cubic yttria [#206], Hf_{Y}, Y site surrounded by 6 O atoms averaging 2.28 Å away, m_tot(q = 0) = 1 μB, m_tot(q = -1) = 0 μB, q = 0 not in its ground-state configuration | HISS (remark: a lower electronic state was found; the host also self-traps holes; such values missed their lab check) | photoluminescence linewidth at 0 K for recombination of a valence-band hole with the defect in charge state -1: 0.47 eV